{"formula": "Ge2SeTe", "sg": "Pmm2", "xc": "WC", "formation energy [eV per atom]": -0.2}
{"formula": "Cd3Zn2Se4Te", "sg": "Imm2", "xc": "optB88-vdW", "remark": "doubtful: it includes the strain energy of another functional's geometry", "formation energy [eV per atom]": -0.6}
{"formula": "Ag₂NiGeS₄", "sg": "I4̄, #82", "xc": "vdW-DF2", "formation energy [eV per atom]": -0.4}
{"formula": "WVIr2", "sg": "P4/mmm", "xc": "TM", "remark": "doubtful: the cell isn't fully relaxed", "formation energy [eV per atom]": -0.4}
{"formula": "LuAuSi", "sg": "P6₃mc, #186", "xc": "rSCAN", "formation energy [eV per atom]": -0.8}
{"formula": "cobalt monogermanide", "sg": "Pnma, #62", "xc": "HSE06 hybrid DFT", "formation energy [eV per atom]": 0.1}
{"formula": "CsNaMg2SbAs", "sg": "Imm2", "xc": "PET-MAD-S 1.6 (machine-learned potential)", "formation energy [eV per atom]": -0.7}
{"formula": "Zn₂Sb", "sg": "P6₃/mmc, #194", "xc": "DFT (PBEsol)", "formation energy [eV per atom]": 0.1}
{"formula": "WAlO₄", "sg": "C2/m, #12", "xc": "SCAN", "remark": "doubtful: it includes the strain energy of another functional's geometry", "formation energy [eV per atom]": -2.7}
{"formula": "ordered Ga₀.₄Al₀.₆Sb", "sg": "I4̄m2, #119", "xc": "DFT (PBEsol)", "formation energy [eV per atom]": -0.1}
{"formula": "Ca₄Co", "sg": "Pm3̄m, #221", "xc": "LAK", "formation energy [eV per atom]": 0.3}
{"formula": "Bi₂OSe₂", "sg": "C2/m, #12", "xc": "SevenNet-0+D3(BJ) (machine-learned potential)", "formation energy [eV per atom]": -0.7}